- amorphous In-Ga-O with In:Ga = 1:5, O atom (bonded to 2 In and 2 Ga; 3.88 Å from the defect) at interstitial H (charge +1; as a hydroxyl; nearest metals Ga at 2.3 Å, Ga at 2.6 Å, Ga at 2.8 Å, Ga at 2.8 Å and Ga at 2.8 Å): HSE06 on r2SCAN geometries (remark: such values missed their lab check; a learned potential made the glass) quadrupole coupling C_Q of ¹⁷O 2.70 MHz
- N_O with added H near the a-Al₂O₃/a-InGaZnO₄ interface, distance from interface 1 into the amorphous InGaZnO₄: 6.5 Å: HISS (remark: one site in one model; includes a wider rearrangement of the stack; its depth differs with its charge; not checked against measurements) binding energy (positive if bound) relative to a free H atom (charge +1 before and after) 2.48 eV
- a free-standing (011) film of 8 cation layers cut from polar orthorhombic (Pca21) ZrO2, polar axis c, with 3 × (O replaced by 2 F) on each face per 38 Å² cell: one-shot HSE06 on r2SCAN+rVV10 orbitals and geometries (remark: not checked against measurements; includes the effect of the field from its faces' net charge) excess energy per surface area (mean of both faces, relative to the crystal and free HF and H2O at 0 K) -0.818 J/m², energy relative to the bulk monoclinic (P21/c) phase and free HF and H2O at 0 K -179.1 meV per cation
- gas-phase dissociation PtCl2(PMe3)⁻ → PtCl2⁻ + PMe3: ωB97M-V//ωB97X-D3(BJ) (remark: not checked against measurements) dissociation energy at 0 K 1.07 eV
- NbC (space group Fm-3m), Ni migration by the vacancy mechanism, on C's site, paired with a vacancy of C: DFT-r2SCAN Bader charge of Ni (at the transition state) -0.89 e, magnetic moment of Ni (at the transition state) 0 μB, relaxation volume (at the transition state) 11.5 Å³, shortest Ni-C distance (at the transition state) 1.98 Å, shortest Ni-Nb distance (at the transition state) 2.34 Å
- amorphous In-Zn oxide (In:Zn = 1:2), O atom (neighbours Zn at 1.95 Å (which has 4 O), Zn at 2.00 Å (4 O), In at 2.10 Å (5 O), Zn at 2.45 Å (3 O); 3.34 Å from the defect) at an O vacancy (charge 0; the missing O was bonded to 1 In and 2 Zn; nearest metals Zn at 1.6 Å, Zn at 1.6 Å, In at 1.9 Å, Zn at 3.3 Å and Zn at 3.4 Å), 1 eV broadening, energy scale calibrated to ZnO's measured peak: r2SCAN with half a core hole (remark: not checked against measurements; a learned potential made the glass) peak cross-section of the O K-edge absorption (the only peak) 1.27 Mb
- zinc blende ZnSe (space group No. 216), V_Se–Hᵢ pair, net charge -1 e: DFT-r2SCAN (remark: the vacancy's electrons may be shared out unevenly) Bader charge of Zn (mean over 2 atoms 1.9 Å from the defect's centre) 0.81 e, Bader charge of Zn (mean over 2 atoms 2.5 Å from the defect's centre) 0.46 e, Bader charge of Se (mean over 4 atoms 3.6 Å from the defect's centre) -0.80 e, Bader charge of Se (mean over 4 atoms 3.8 Å from the defect's centre) -0.81 e, Bader charge of Zn (mean over 2 atoms 4.2 Å from the defect's centre) 0.79 e, Bader charge of Se (mean over 4 atoms 4.5 Å from the defect's centre) -0.81 e
- wurtzite GaN, Ge_Ga–Li_Ga pair, overall spin moment 2 μB when the defect charge is +1, 1 μB when it is 0: HISS (remark: this method missed its lab check) transition level above valence band (+1/0) 0.64 eV, transition level below conduction band (+1/0) 3.42 eV